## ScCuIn (P63/mmc)
DFT (PBEsol) results
density of states within about 0.4 eV of the Fermi energy: 0.699 states/eV per atom

## Cu3Au5In (Imm2)
r2SCAN meta-GGA results
volume per atom: 16.1 Å3/atom

## hexagonal Sr₃PtIn₃Sn₂ (P-62m, No. 189)
TPSS results
remark: doubtful: it includes the strain energy of another functional's geometry
ΔH_f: -0.62 eV per atom

## monoclinic RbCrCl₃ (C2/c, No. 15)
HSE06 hybrid DFT results
remark: not the ground state
calculated E_gap: 3.31 eV